Compound	Space group	System	Method	Remark	Formation energy [eV per atom]
LaAu2Ag2	I4/mmm	-	HSE06	doubtful: it includes the strain energy of another functional's geometry	-0.45
monoclinic HfSbS4	C2/m	two-dimensional crystal, 1L nanosheet	rVV10	-	-0.86
tetragonal MgRh4Ge6	I-42m	-	PET-OMAD-S (machine-learned potential)	-	-0.49
monoclinic Au2CuSn3	C2/m	-	r2SCAN	-	-0.09